- PH + Cl⁻ channel of DEA to gaseous PHCl: CCSD(T)//ωB97X-D3(BJ) (remark: not checked against measurements) thermochemical threshold energy at 0 K -0.30 eV
- wurtzite GaN (P6_3mc, hexagonal), interstitial W atom (W_i), charge +3, spin 1/2, about Cs symmetry, nucleus: Ga with 4 N at 1.86 to 2.12 Å and 1 Ga at 2.48 Å, 3.29 Å from the atom with the most spin, mean of 2 alike: DFT-HSE06 quadrupole coupling eQVzz/h of ⁶⁹Ga -40.7 MHz, field-gradient asymmetry η 0.87, net spin on the atom (in its Voronoi cell) 0.007 electrons, net s spin on the atom (in its PAW sphere) 0.004 electrons, net p spin on the atom (in its PAW sphere) 0.005 electrons, net d spin on the atom (in its PAW sphere) -0.001 electrons
- BH2OC(CH3)(CHC(CH3)(O)) adsorbed on the Mo (111) facet: RPBE//rev-vdW-DF2 (remark: the same calculation in rev-vdW-DF2 missed its lab check) adsorption energy (negative if bound) -1.13 eV, formation energy (against BH3(g), H2O(g), CH4(g) and H2(g)) 3.51 eV
- Si(111), with one H on each top Si atom, then modified (added HF: 2.6 per nm²), recoil ejection of H from the surface, kick along the outward normal to the H atom, which has 1 H-Si bond to the surface and lies 1.44 Å below the highest atom, 1.15 nm² cell at 0 K, one trajectory after a recoil of 3.88 eV: r²SCAN molecular dynamics magnetic moment within the H's atomic spheres (at 2.07 fs) 0.00 μB, magnetic moment within the H's atomic spheres (at 4.73 fs) 0.00 μB, magnetic moment within the H's atomic spheres (at 8.63 fs) 0.32 μB, magnetic moment within the H's atomic spheres (at 14.07 fs) 0.36 μB
- a-InGaZnO4:O_i, at a site where it rests at charge 0 as a peroxide ion, with O bonded to Ga at 2.00 Å, Zn at 2.28 Å, and O bonded to Ga at 1.93 Å, Zn at 2.14 Å, In at 2.43 Å, Fermi level at the conduction band minimum, against ½O2: DFT-HSE06 (remark: a learned potential made the glass; not checked against measurements, and a related check on crystals missed; one site in one model; includes a lasting rearrangement of the glass) formation energy (charge -2) -0.86 eV
- XeF2 adsorbed on NH2/NH3-terminated AlN(0001), 3 NH2 and 1 NH3 per 4 top Al atoms, 1.00 intact molecules per nm²: r²SCAN+rVV10 (remark: the slab has an unscreened polarization field; at best metastable, as a reacted form is lower in r2SCAN+rVV10) deformation energy of the surface 0.01 eV, deformation energy of the adsorbate 0.00 eV, interaction energy of the deformed adsorbate and surface -0.34 eV, nonlocal dispersion term of the adsorption energy -0.18 eV, zero-point energy change on adsorption 0.01 eV, highest harmonic wavenumber of the adsorbate 534 cm-1
- MoF3 adsorbed on Si-terminated Mo3Si(110): RPBE//rev-vdW-DF2 (remark: the same calculation in rev-vdW-DF2 missed its lab check) adsorption energy (negative if bound) -2.59 eV, formation energy (against Mo(s), HF(g) and H2(g)) -1.64 eV
- amorphous In-Ga-Zn-O (In:Ga:Zn = 10:1:1), In atom (bonded to 6 O at 2.09 to 2.31 Å), quenched sample no. 1, free of defects: LAK on r²SCAN geometries (remark: such values missed their lab check, which had only other elements; a learned potential made the glass; the sign means little, as η is near 1) quadrupole coupling C_Q of ¹¹⁵In 59 MHz